Simulation summary

According to ωB97M-V/SMD//B3LYP-D4 with 12 explicit outer waters, [Zr(OH)₄(H₂O)₂](aq) (six-coordinate octahedral, total spin 0) has a mean total intrinsic atomic orbital (IAO) charge of the outer-shell waters of 0.02 e.